Simulation summary

tetragonal ordered TaMoGe0.5Si0.5 (space group P4mm) / HSE06 / min. optical phonon freq. at Γ (imag. as negative): 93.24 cm^-1
CaRuCu2 (space group R3m) / r2SCAN / min. optical phonon freq. at Γ (imag. as negative): 83.56 cm^-1
monoclinic nickel tungsten oxide (space group P2/c), +3% biaxial strain in the (100) plane, other dimensions held / SevenNet-l3i5 (machine-learned potential) (remark: not the ground state) / min. optical phonon freq. at Γ (imag. as negative): 87.01 cm^-1
Mn4Pt3Ni (space group P4/mmm) / MACE-MPA-0 (machine-learned potential) / min. optical phonon freq. at Γ (imag. as negative): 60.19 cm^-1